First-principles data

Formula	Symmetry	Case	Theory	Result
monoclinic Ag₂Ta₂Se₅S	Cm	under uniaxial strain of -1% in the [010] direction	PET-OMAD-S (machine-learned potential)	energy relative to the unstrained cell 0.669 meV/atom; uniaxial stress, positive in tension -1.090 GPa
monoclinic Li₂CdSiS₃Te	Cm	-	B3LYP	theoretical smallest direct gap 3.259 eV
trigonal W₂Re₂S₃Te₅	P3m1	-	optB88-vdW	net moment 0.0 μB/atom
monoclinic TlGaCl₆	C2	-	PET-MAD-S 1.6+D3(BJ) (machine-learned potential)	volume 25 Å³/atom